Calculated properties

Crystal & Space group & Case & Theory & Remark & Result \\
\hline
zircon-type yttrium vanadate & - & substitutional Lu on the vanadium site, 1 of 6 replaced & BEEF-vdW & - & net spin moment of the cell 2 μB; largest spin moment on one atom 0.416 μB \\
CaPd$_4$P$_2$ & P4$_2$/mnm, tetragonal & - & MS-B86bl & - & density of states within about 0.4 eV of the Fermi level 0.496 states/eV per atom \\
vanadium(II) sulfide (VS) & P-6m2, hexagonal & neutral interstitial H atom, in the sulfur-rich limit, using a cell of 36 atoms & r²SCAN-L & doubtful: it includes the strain energy of another functional's geometry & formation energy 0.51 eV \\
BSi$_2$As & I-42d, tetragonal & (110) slab, t$_{film}$ = 3.6 Å & r2SCAN meta-GGA & - & surface energy 1.26 J/m² \\
KTlAu$_2$Te$_2$ & P-3m1, trigonal & (11-20) slab, t$_{film}$ = 7.0 Å & r2SCAN meta-GGA & - & ionization potential 4.67 eV \\
IrRhGe$_4$ & I4$_1$/amd, tetragonal & (010) slab, t$_{film}$ = 8.3 Å & HSE06 hybrid DFT & - & calculated band gap 0.00 eV \\
MgGeP2O8 & C2/m & neutral Ge vacancy, 48-atom cell, from the pure elements & PET-OMat-S (machine-learned potential) & - & formation energy 10.15 eV \\
Ag$_9$Cu & C2/m, monoclinic & - & r2SCAN meta-GGA & - & formation energy 0.04 eV per atom \\
CdHg$_3$Se$_2$Te$_2$ & R3m, rhombohedral & - & HSE06 hybrid DFT & doubtful: it includes the strain energy of another functional's geometry & formation energy -0.39 eV per atom \\
NbW3Se6Te2 & P3m1 & neutral W-on-Te antisite (site 2 of 2), 36-atom cell & r²SCAN+rVV10 & - & density of states within about 0.4 eV of the Fermi level 0.298 states/eV per atom \\
Y$_4$ZrSi$_3$ & P-31m, trigonal & - & r2SCAN meta-GGA & - & lattice constant a 8.343 Å; lattice constant c 6.226 Å \\
InAlBP3 & P3m1 & As substituting for P (next to 1 B), 1 in 27 & r²SCAN-L & doubtful: it includes the strain energy of another functional's geometry & substitution energy 0.55 eV \\